Computed values

At the r²SCAN+rVV10 level, the point defect Re_In in cubic InP [F-43m, No. 216] shows a shortest Re–P bond length, q = +2 of 2.31 Å, a displacement of Re from the lattice site in charge state +2 of 0.03 Å, a shortest Re–P bond length, q = +1 of 2.32 Å, a displacement of Re from the lattice site in charge state +1 of 0.03 Å, a shortest Re–P bond length, q = 0 of 2.31 Å and a displacement of Re from the lattice site in charge state 0 of 0.02 Å.